{"compound": "triclinic CaIr4Sn2Sb9As", "space_group": "P1, no. 1", "method": "r2SCAN+rVV10", "ρ_calc [g/cm³]": 9.24, "E_coh per atom [eV per atom]": 4.45}
{"compound": "hexagonal LiPdGa", "space_group": "P-62m, no. 189", "method": "DFT-r2SCAN", "ρ_calc [g/cm³]": 7.20, "E_coh per atom [eV per atom]": 3.36, "density of states at the Fermi level [per eV per atom]": 0.399}